DFT results

Q: What does rev-vdW-DF2 give for the CHC adlayer on the Si-terminated NiSi$_2$(111) surface (1.15 nm² cell) (remark: not checked against measurements; the surface itself rearranges)?
A: The E$_f$ per adsorbate at 6.1 nm⁻² (average, referenced to CH$_4$(g) and H$_2$(g)) is 3.49 eV, the E$_f$ per adsorbate at 7.8 nm⁻² (average, referenced to CH$_4$(g) and H$_2$(g)) is 3.57 eV, the E$_f$ per adsorbate at 8.7 nm⁻² (average, referenced to CH$_4$(g) and H$_2$(g)) is 3.63 eV and the E$_f$ per adsorbate at 13.0 nm⁻² (average, referenced to CH$_4$(g) and H$_2$(g)) is 3.90 eV.

Task: estimate the ωB97X-D3(BJ) result for gaseous RuI(CO)3⁻ (singlet, anion of: tricarbonyliodoruthenium).
Answer: maximum C-Ru-I angle 170 degrees

Q: What does PBE0-D3(BJ)/SMD//B3LYP-D4 with 12 explicit outer waters give for the reaction of aqueous [ZrCl$_3$(H$_2$O)$_4$]⁺ with Cl⁻ yielding dissolved [ZrCl$_4$(H$_2$O)$_2$] plus 2 H$_2$O (remark: the same calculation in ωB97M-V/SMD missed its lab check; the method's mean absolute error on like measurements is 2.2 log units)?
A: The log K for binding at 25 °C is -2.8.

Q: What does r2SCAN ΔSCF on r2SCAN+rVV10 geometries give for a P atom (in PH2; bonded to 2 H, and to 3 Co of the surface) of reacted PH3 (split into PH2 (on Co) and H (on Co)) on bare Co(0001) (coverage 1.19 per nm²) (remark: its lab check passed, but had no case like this; other products may be lower)?
A: The binding energy E$_b$ of the phosphorus 2p3/2 level with respect to the Fermi energy after calibration to one experimental line is 129.43 eV.

Task: estimate the HSE06 ΔSCF on r2SCAN+rVV10 geometries result for a Zn atom (in C2H5Zn; bonded to C, and to As of the surface) of reacted ZnEt2 (split into C2H5Zn (on As) and C2H5 (on Ga)) on clean GaAs(110) surface (coverage 0.74 per nm²) (remark: not checked against measurements; other products may be lower).
Answer: core-level Zn 2p3/2 binding-energy shift (relative to Zn bonded to 2 C in gaseous ZnEt2) -1.01 eV

Q: What does optB88-vdW//rev-vdW-DF2 give for the reaction CH3NCH2* → CH3NCH* + H* on Ni-terminated δ-Ni2Si(100) (axes b < a < c) (remark: not checked against measurements)?
A: The reaction energy with each species adsorbed separately is 0.08 eV.

Task: estimate the rev-vdW-DF2 result for adsorbed SiN(CH$_3$)$_2$ on Si-terminated CoSi$_2$(111) (remark: this method missed its lab check).
Answer: formation energy relative to CH$_4$(g), NH$_3$(g), SiH$_4$(g) and H$_2$(g) 0.64 eV

Task: estimate the r2SCAN with spin–orbit coupling + Boltzmann transport result for W in Im-3m.
Answer: intrinsic (phonon-limited) resistivity ρ at 295 K 5.35 μΩ·cm, intrinsic (phonon-limited) resistivity ρ at 373 K 6.93 μΩ·cm and intrinsic (phonon-limited) resistivity ρ at 673 K 13.0 μΩ·cm

Task: estimate the r2SCAN+rVV10 result for the reaction Al-N + HCl → Al-Cl + H-N of one molecule with one Al-N bond in amorphous phase of AlN (at one 1.9 Å bond picked as typical, with the attacked Al bonded to 4 N, and the leaving N to 4 Al at angles of 112°, 116° and 121° to the bond, in the product) (remark: a learned potential made the glass; other bonds change too; the molecule falls apart with no barrier; the attacked bond doesn't fully break).
Answer: partial charge of the attacked aluminum from Bader analysis 2.42 e, QTAIM charge of the leaving N atom -2.02 e, Bader charge of the molecule-derived Cl -0.90 e and q$_{Bader}$(transferred H) 0.37 e

Q: What does HSE06 hybrid DFT give for an N DB with three Ga back bonds near the SiO$_2$/GaN interfaces on the polar faces (0.9 Å into the GaN from interface 2, the N face, (000-1), of GaN against SiO2, total charge 0, reaction: N• + H2 → N-H + H) (remark: one path at one site in one model; not checked against measurements)?
A: The E$_{IS}$ relative to neutral DB + H$_2$(g) is 0.04 eV, the E$_{FS}$ relative to neutral DB + H$_2$(g) is -0.43 eV and the total-energy change from separated reactants to separated products is -0.44 eV.

Q: What does r2SCAN ΔSCF on r2SCAN+rVV10 geometries give for a surface O atom (bonded to 3 Hf, and to Al of the adsorbate; 1.3 Å below the adsorbate-free surface's top heavy atom) beside intact adsorbed AlMe2(OiPr) on hydroxyl-covered monoclinic HfO$_2$($\bar{1}$11) with OH densities of 2.3 nm⁻² (terminal) and 2.3 nm⁻² (bridging) (coverage 0.76 per nm²) (remark: its lab check passed, but had no case like this)?
A: The BE(O 1s) relative to E$_{vac}$ of the surface prior to adsorption (single-line experimental calibration) is 535.18 eV, the O 1s CLS relative to the substrate component is -0.03 eV, the initial-state contribution to the substrate-referenced oxygen 1s binding-energy shift is -0.27 eV and the O 1s core-level shift from the substrate line (final-state part only) is 0.24 eV.

Task: estimate the PBE0-D3(BJ)/SMD//B3LYP-D4 with no outer waters result for the aqueous conversion of [CeF(OH)(H2O)6]²⁺ (square antiprismatic, singlet) to [CeF(OH)(H2O)5]²⁺ (capped trigonal prismatic, singlet) (balanced by liquid water) (remark: not checked against measurements).
Answer: standard ΔG at 25 °C -4.4 kJ/mol

Q: What does r2SCAN on a learned potential's geometries give for one fluorine atom introduced into the amorphous Ti$_{42}$Si$_8$N$_{50}$ structure (mean over cells) (remark: a learned potential made the glass; too high, as those sites weren't relaxed in DFT)?
A: The median energy of its other sites above the most stable is 2.12 eV.

Task: estimate the r2SCAN meta-GGA result for Ru in P63/mmc (under a constant hydrostatic tension of 2 GPa, in tension along [0001], other stresses relaxed, stress and strain counted from the hydrostatic state) (remark: past the first instability in r2SCAN).
Answer: interatomic distance for the most elongated Ru–Ru neighbor pair under 7.5% tensile strain 2.765 Å, interatomic distance for the most elongated Ru–Ru neighbor pair under 10% tensile strain 2.806 Å, interatomic distance for the most elongated Ru–Ru neighbor pair under 12.5% tensile strain 2.849 Å, interatomic distance for the most elongated Ru–Ru neighbor pair under 15% tensile strain 2.891 Å, interatomic distance for the most elongated Ru–Ru neighbor pair under 17.5% tensile strain 2.933 Å and interatomic distance for the most elongated Ru–Ru neighbor pair under 20% tensile strain 2.975 Å

Q: What does r2SCAN meta-GGA give for Al in Fm-3m (in shear on (111) along [1-10], other stresses relaxed)?
A: The shear modulus G at small strain is 41 GPa.

Task: estimate the ωB97M-V//r2SCAN+rVV10 result for the reaction [C5H7O2]* + Hf(NMe2)4 → NMe2* + [C5H7O2]Hf(NMe2)3* (Hf(NMe2)4 = tetrakis(dimethylamido)hafnium) at a full inhibitor layer of acetylacetone (enol) (bound by Hacac + OH* → C5H7O2* + H2O; 3.1 per nm²), less one molecule per cell, on a-Ta$_2$O$_5$ with a surface OH coverage of 4.7 per nm² (1.27 nm² cell) (remark: not checked against measurements; from a constrained structure, not a true saddle; one patch of a glass that a learned potential made; the slab has a lower form).
Answer: ΔE$_{TS}$ (vs. separated reactants) -1.22 eV

Q: What does LAK on r2SCAN geometries give for a Zn atom (neighbours O at 1.94, 1.96 and 1.97 Å; nearest metal Zn at 2.69 Å; 2.0 Å from the defect) at an O vacancy (charge +1; the missing O was bonded to 4 Zn; nearest metals Zn at 1.7 Å, Zn at 2.0 Å, Zn at 2.4 Å, Zn at 2.5 Å and Zn at 3.4 Å) in a-In-Zn-O (cation ratio In:Zn = 1:3) (remark: not checked against measurements; a learned potential made the glass; the isotropic part lacks core polarization; this form is never the stable one in HSE06)?
A: The isotropic HFCC of ⁶⁷Zn is 161 MHz, the principal value of A(⁶⁷Zn) with the smallest magnitude is 150 MHz, the ⁶⁷Zn hyperfine coupling A$_{yy}$ (intermediate-magnitude principal value) is 153 MHz and the ⁶⁷Zn hyperfine principal value (largest in magnitude) is 179 MHz.

Task: estimate the transition-state theory on HSE06-D3(BJ)//r2SCAN+rVV10 result for the reaction Ru(tmm)(CO)3 → Ru(tmm)(CO)2* + CO (Ru(tmm)(CO)3 = tricarbonyl(trimethylenemethane)ruthenium) at a full inhibitor layer of butylphosphonic acid (bound by BuPO3H2 + OH* → PC4H10O3* + H2O; 3.4 per nm²) on amorphous SiO2 with 4.1 OH per nm² (1.45 nm² cell, gas at 10 Pa) (remark: not checked against measurements; from a constrained structure, not a true saddle; one patch of a glass that a learned potential made; the final products' energy is unknown; the slab has a lower form; with estimated vibrations).
Answer: log10 of the net rate per site in s⁻¹ at 150 °C, ignoring competing reactions -39.3, log10 of the net rate per site in s⁻¹ at 250 °C, ignoring competing reactions -32.2 and log10 of the net rate per site in s⁻¹ at 350 °C, ignoring competing reactions -27.3

Task: estimate the GGA-PBEsol result for grain-boundary Ta in fcc Ir, S11 (113)[1$\bar{1}$0] symmetric tilt boundary (one solute atom per 0.86 nm²) (remark: only its sign in r2SCAN was checked against measurements).
Answer: change in Griffith work of interfacial separation per solute atom (Rice-Wang, negative if embrittling), solute kept at the site where cleavage finds it 0.60 eV

Q: What does HISS give for an As interstitial defect ($\mathrm{As_{i}}$) in diamond cubic silicon in Fd$\bar{3}$m, #227 (net spin 0 μB at charge +1 and 1 μB at charge 0) (remark: this method missed its lab check)?
A: The E(+1/0) - E$_{VBM}$ is 0.46 eV and the E$_{CBM}$ - E(+1/0) is 0.95 eV.

Task: estimate the HISS + transition-state theory with r2SCAN prefactors result for an O vacancy in amorphous In-Ga-Zn oxide (In:Ga:Zn = 1:4:1) (174-atom sample no. 6) (remark: a learned potential made the glass; not checked against measurements; the highest saddle's energy is only estimated).
Answer: E$_a$ of defect diffusion in charge state +2, 100–400 °C 2.07 eV and log10 of the pre-exponential factor of the diffusion coefficient in cm²/s, q = +2, from 100 to 400 °C -1.5

Task: estimate the CCSD(T)//ωB97X-D3(BJ) result for the reaction of IrCl3 with CH3OH to form Ir(CH3O)Cl2 and HCl in the gas phase (remark: the same calculation in ωB97M-V missed its lab check on transition metals' reaction enthalpies; a ground state's spin is unsure; strong spin-orbit coupling is left out).
Answer: enthalpy of reaction at 298 K 8.2 kJ/mol

Q: What does RPBE give for hexagonal silicon nitride (Si$_3$N$_4$) in P6$_3$/m, #176 (β-Si3N4-type structure, in tension along [10-10], other stresses relaxed)?
A: The true stress σ at a tensile strain of 15% is 45.3 GPa, the true stress σ at a tensile strain of 17.5% is 50.5 GPa, the true stress σ at a tensile strain of 20% is 53.5 GPa and the true stress σ at a tensile strain of 21.2% is 53.7 GPa.

Q: What does RPBE//rev-vdW-DF2 give for the surface step CH$_3$CNCH$_3$* + O* → CH$_3$NCCH$_2$* + OH* on the (111) face of copper?
A: The activation energy relative to the separately adsorbed reactants is 0.84 eV.

Q: What does DD-r2SCAN give for the F-vacancy pair (FO–VO) in zircon-type hafnium silicate (in its lowest form at each charge) (remark: not checked against measurements)?
A: The lowest principal value of the elastic dipole tensor for q = +1, E$_F$ = E$_{VBM}$ (positive = expansive) is -9.2 eV, the intermediate principal component of the defect elastic dipole in charge state +1, Fermi energy at the valence-band maximum, positive for a defect that expands the host is -3.8 eV and the maximum principal elastic dipole, charge +1, E$_F$ − E$_{VBM}$ = 0 (positive for expansion) is -0.4 eV.

Q: What does transition-state theory on r2SCAN-D4//PBE0-D3(BJ) give for the gas-phase reaction Si(NMe2)3(OMe) → SiH(NMe2)3 + HCHO (remark: not checked against measurements)?
A: The log10(k∞/s⁻¹) at 200 °C is -20.3, the log10(k∞/s⁻¹) at 300 °C is -14.5 and the log10(k∞/s⁻¹) at 400 °C is -10.4.

Q: What does r2SCAN meta-GGA give for an O atom (bonded to 2 Ga and 1 Zn; 2.93 Å from the defect) at an O vacancy holding one H (charge +1; as H on metal; the missing O was bonded to 2 In and 1 Ga; nearest metals Ga at 1.8 Å, In at 2.3 Å, In at 2.7 Å, Zn at 3.2 Å and In at 3.5 Å) in low-density amorphous structure of InGaZnO$_4$ at 4.75 grams per cubic centimetre (remark: not checked against measurements; a learned potential made the glass; without the cell's charged background, about 0.2 eV higher per unit of positive charge; with the core hole its sign may differ)?
A: The initial-state contribution to the O 1s binding energy shift from the average over O atoms in the defect-free film is 0.35 eV and the initial-state O 1s core-level binding energy shift relative to the same atom in the defect-free structure is 0.21 eV.

Q: What does transition-state theory on rev-vdW-DF2//r2SCAN+rVV10 (no better than guessing on published processes) give for the initial uptake of (cyclopentadienyl)tris(dimethylamido)hafnium after the inhibitor butanoic acid (100 Pa; a layer with a one-molecule gap in each cell wherever it stays) on pristine W(110) compared to a-SiO$_2$ with a surface OH density of 4.1 per nm² (precursor at 10 Pa) (remark: this method missed its lab check on sticking probabilities; first steps on ideal surfaces, not a film's selectivity; one patch of a glass that a learned potential made; the slab has a lower form; this approach missed its lab check on selectivity; uptake on SiO2 is rough; uptake on W(110) is rough)?
A: The lg of the substrate-to-substrate uptake rate ratio, W(110) divided by SiO$_2$, T = 150 °C is -4.2, the lg of the substrate-to-substrate uptake rate ratio, W(110) divided by SiO$_2$, T = 250 °C is -5.5 and the lg of the substrate-to-substrate uptake rate ratio, W(110) divided by SiO$_2$, T = 350 °C is -6.1.

Q: What does ωB97M-V//ωB97X-D3(BJ) give for the gas-phase fragmentation reaction [BO(OH)]⁺ → [OH]⁺ + BO (remark: not checked against measurements)?
A: The 0 K dissociation energy is 7.35 eV.

Task: estimate the LAK with a full core hole on r2SCAN geometries result for an O atom (of a hydroxyl; neighbours Ga at 1.87 Å (which has 4 O), In at 2.13 Å (5 O); H at 1.001 Å; 1.0 Å from the defect) at interstitial H (charge +1; as a hydroxyl; nearest metals In at 2.5 Å, Ga at 2.5 Å, In at 2.6 Å, Ga at 3.0 Å and Ga at 3.0 Å) in amorphous indium gallium zinc oxide with an atomic ratio of In:Ga:Zn = 1:2:1 (1 eV broadening, energy scale calibrated to ZnO's measured peak) (remark: not checked against measurements; a learned potential made the glass; includes a lasting rearrangement of the glass).
Answer: absolute height of the 1st of 2 peaks in the oxygen K-edge absorption spectrum 0.79 Mb and absolute height of the 2nd of 2 peaks in the oxygen K-edge absorption spectrum 1.27 Mb

Q: What does LAK on r2SCAN geometries give for a Zn atom (bonded to 4 O; 3.21 Å from the defect) at interstitial H (charge -1; as H on metal; nearest metals Zn at 1.6 Å, Zn at 1.7 Å, Zn at 3.2 Å, Zn at 3.2 Å and Zn at 3.2 Å) in amorphous Ga-Zn oxide (Ga:Zn = 1:5) (remark: such values missed their lab check; a learned potential made the glass; usually not the lowest form at this charge)?
A: The C_Q(⁶⁷Zn) is 19.5 MHz.

Task: estimate the r2SCAN meta-GGA result for the 102 O atoms in amorphous indium gallium zinc oxide with an atomic ratio of In:Ga:Zn = 3:2:1 (defect-free, quenched sample 1) (remark: not checked against measurements; a learned potential made the glass).
Answer: SD over atoms of the O 1s chemical shift (initial state) 0.37 eV, most negative initial-state O 1s XPS chemical shift from the mean binding energy -0.78 eV and maximum initial-state O 1s binding-energy shift relative to the mean over these atoms 1.12 eV